{"formula": "CaCu₃Zn₂", "sg": "Cccm", "xc": "DFT (r2SCAN)", "density ρ [g/cm^3]": 6.41, "energy relative to competing phases [meV per atom]": 0, "cohesive energy per atom [eV/atom]": 2.98, "N(EF) [per eV per atom]": 0.46}
{"formula": "PbSc₂Se₄", "sg": "Pnma", "xc": "r2SCAN+rVV10", "density ρ [g/cm^3]": 5.97, "energy relative to competing phases [meV per atom]": 5, "cohesive energy per atom [eV/atom]": 4.79, "experimental value": "PbSc2Se4 (orthorhombic): density = 5.9808 g/cm³ (calculated from X-ray cell)"}
{"formula": "Tl₂WO₄", "sg": "P-3m1", "xc": "r2SCAN+rVV10", "density ρ [g/cm^3]": 8.11, "cohesive energy per atom [eV/atom]": 5.25, "experimental value": "Tl2WO4 (hexagonal): density = 7.854 g/cm³"}
{"formula": "LiGaGe", "sg": "P6₃mc", "xc": "r2SCAN+rVV10", "density ρ [g/cm^3]": 4.90, "energy relative to competing phases [meV per atom]": 5, "cohesive energy per atom [eV/atom]": 3.22, "experimental value": "density = 4.84 g/cm³ (hexagonal, from lattice constants)"}
{"formula": "BaPbTi₂O₆", "sg": "R3m", "xc": "DFT (r2SCAN)", "density ρ [g/cm^3]": 6.96, "energy relative to competing phases [meV per atom]": 8, "cohesive energy per atom [eV/atom]": 6.09}
{"formula": "Hg₂NbCl₇", "sg": "Cc", "xc": "DFT (r2SCAN)", "density ρ [g/cm^3]": 4.35, "energy relative to competing phases [meV per atom]": 15, "cohesive energy per atom [eV/atom]": 2.82}
{"formula": "CaTc₂Si₂C", "sg": "P4/mmm", "xc": "DFT (PBE)", "density ρ [g/cm^3]": 5.55, "energy relative to competing phases [meV per atom]": 31, "cohesive energy per atom [eV/atom]": 5.80, "N(EF) [per eV per atom]": 0.45}
{"formula": "Ta4ReC5", "sg": "R3m", "xc": "DFT (r2SCAN)", "density ρ [g/cm^3]": 14.72, "energy relative to competing phases [meV per atom]": 142, "cohesive energy per atom [eV/atom]": 8.17, "N(EF) [per eV per atom]": 0.22}